First-principles data

amorphous InGaZnO4 (cooled at 3 K/ps), Ga atom (neighbours O at 1.82, 1.87 and 1.88 Å; H at 1.53 Å; nearest metal Ga at 3.02 Å; 1.53 Å from the defect) at an O vacancy holding one H (charge -1; as H on metal; the missing O was bonded to 1 In and 2 Ga; nearest metals Ga at 1.6 Å, In at 1.6 Å, Ga at 2.2 Å, In at 3.1 Å and Ga at 3.6 Å) by r²SCAN ΔSCF (remark: not checked against measurements; a learned potential made the glass; metals trap two of the electrons, and in HSE06 such forms are almost never as stable as charge +1; without the cell's charged background, about 0.2 eV higher per unit of positive charge) -> core-electron binding energy shift ΔCEBE of Ga 2p from the Ga mean in the defect-free film -0.63 eV